Simulation summary

Within r²SCAN, Ag8 La10 Li1 Zn1 (space group I4/mmm) is found to have an enthalpy of formation of -0.24 eV atom⁻¹.

Within LDA, Ag2 Be1 S4 Sn1 (space group I-42m) (remark: doubtful: it includes the strain energy of another functional's geometry) is found to have an enthalpy of formation of -0.47 eV atom⁻¹.

Within r²SCAN, Cd1 Mg1 Mn4 S2 Se4 (space group P1) (remark: not the ground state) is found to have an enthalpy of formation of -1.02 eV atom⁻¹.

Within r²SCAN+rVV10, NiAgCu2Al6 (space group P3m1) is found to have an enthalpy of formation of -0.24 eV atom⁻¹.

Mo1 Ru8 (space group I4/mmm) was studied in r²SCAN, where its enthalpy of formation equals 0.10 eV atom⁻¹.

Co1 Cu3 Ni3 (space group I4mm) was studied in N12 (remark: doubtful: it includes the strain energy of another functional's geometry), where its enthalpy of formation equals 0.06 eV atom⁻¹.

Ni3 Si5 Ta1 (space group Imm2) was studied in GGA-PBEsol, where its enthalpy of formation equals -0.39 eV atom⁻¹.

Within SOGGA, Nb1 S3 Te3 Zr2 (space group P3m1) (remark: doubtful: it includes the strain energy of another functional's geometry) is found to have an enthalpy of formation of -1.01 eV atom⁻¹.

As1 Li3 Se4 (space group P-43m) was studied in BEEF-vdW, where its enthalpy of formation equals -0.70 eV atom⁻¹.

Within r²SCAN+rVV10, Co2 Pd1 Si2 (space group P4/mbm) (remark: doubtful: it includes the strain energy of another functional's geometry) is found to have an enthalpy of formation of -0.45 eV atom⁻¹.

SbOCl3 (space group C2/m) was studied in LDA (remark: doubtful: it includes the strain energy of another functional's geometry), where its enthalpy of formation equals -0.88 eV atom⁻¹.

Ag4 Al1 Sc5 (space group P4/mmm) was studied in HSE06, where its enthalpy of formation equals -0.34 eV atom⁻¹.